Formula & Symmetry & System & Functional & Remark & Magnetization M [Bohr magnetons per atom] & experiment \\
\hline
V3MoO6 & R3, rhombohedral & - & PBE & doubtful & 0.30 & - \\
MoVO3F2 & Cmcm, orthorhombic & - & PBE+U & - & 0.43 & - \\
Fe2AlO4 & Imma, orthorhombic & - & PBEsol & not the ground state; doubtful: the run may have ended in a false, metastable or unconverged electronic or spin state & 1.28 & - \\
CoAuAg2 & Pmm2, orthorhombic & FM state & r2SCAN & - & 0.49 & - \\
TiVO4 & Pnc2 & -2% uniaxial strain along [001] & PBEsol & - & 0.17 & - \\
FeCo2Pd & P4mm, tetragonal & - & TPSS & - & 1.65 & - \\
Ta2RuFe & P4/mmm & on the lattice of V2RuFe & PBEsol & - & 0.28 & - \\
Ni2SeO & P4/mmm & at 5 GPa & PBE & doubtful & 0.28 & - \\
Sr2InVO5 & Ima2 & - & r2SCAN & - & 0.22 & - \\
CoAg & P4/mmm, tetragonal & in the unit cell of CoPt & LDA (VWN) & - & 0.81 & - \\
fcc Co & - & - & revTPSS & - & 1.70 & saturation moment per atom = 1.75 μB (fcc, 0 K) \\
MnO2 & P42nm & +3% biaxial strain in the (001) plane & PBE & - & 0.00 & - \\
VNiSi & F-43m & - & r2SCAN & - & 0.33 & - \\
KYCr2O6 & P4/mmm & on the lattice of RbYCr2O6 & PBE & - & 0.40 & - \\
MnO & Pmc21, orthorhombic & - & BLYP+U & - & 0.00 & - \\
CoBC & P-6m2, hexagonal & under 1.5 GPa & PBEsol & - & 0.53 & - \\